formula	system	method	remark	result
near-interface V_Al, SiO₂ on the polar faces of Al₀.₂₅Ga₀.₇₅N	3.1 Å into the Al0.25Ga0.75N from interface 1, the metal face, (0001), of Al0.25Ga0.75N against SiO2, at a site bonded to 4 N	HISS	one site in one model; a metastable level in HSE06; the defect moves or rebonds away from this site; not converged with the cell's size; the same calculation in HSE06 missed its lab check	transition level above valence band of Al0.25Ga0.75N (+3/+2) 1.56 eV
interfacial N dangling bond backed by two Ga and one Al, with F added, in Si₃N₄ on the polar faces of Al₀.₂₅Ga₀.₇₅N	1.1 Å into the Al0.25Ga0.75N from interface 2, the N face, (000-1), of Al0.25Ga0.75N against Si3N4	HISS	one site in one model; a lower structure may be missing; the passivant doesn't stay bonded at the defect; the defect moves or rebonds away from this site; the same calculation in HSE06 missed its lab check	transition level above valence band of Al0.25Ga0.75N (0/-1) 2.09 eV; transition level above valence band of Al0.25Ga0.75N (-1/-2) 2.45 eV